bare monoclinic HfO2(001), ordered monolayer of the thiol C11H22S (R-SH → RS* + H*, R = undec-10-enyl, H* on a surface anion), 3.79 molecules per nm², 1 per cell by rev-vdW-DF2 → gauche defect count of the molecular tails 0 per cell, average number of bonds anchoring the adsorbate to the surface 2 per molecule, average S–Hf bond length (molecule–surface) 2.70 angstrom
pristine Ta(110), ordered monolayer of the thiol C11H24S (R-SH → RS* + ½ H2, R = undecyl), 4.35 molecules per nm², 1 per cell by rev-vdW-DF2 → gauche defect count of the molecular tails 0 per cell, average number of bonds anchoring the adsorbate to the surface 4 per molecule, average S–Ta bond length (molecule–surface) 2.59 angstrom
pristine Al(111), ordered monolayer of the alkyne C10H18 (R-C≡CH → RCC* + ½ H2, R = octyl), 4.84 molecules per nm², 1 per cell by rev-vdW-DF2 → gauche defect count of the molecular tails 0 per cell, average number of bonds anchoring the adsorbate to the surface 2 per molecule, average C–Al bond length (molecule–surface) 2.17 angstrom
pristine Ir(111), ordered monolayer of the phosphonic acid C18H39O3P (R-PO(OH)2 → RPO3* + H2, R = octadecyl), 3.93 molecules per nm², 1 per cell by rev-vdW-DF2 → gauche defect count of the molecular tails 0 per cell, average number of bonds anchoring the adsorbate to the surface 3 per molecule, average O–Ir bond length (molecule–surface) 2.07 angstrom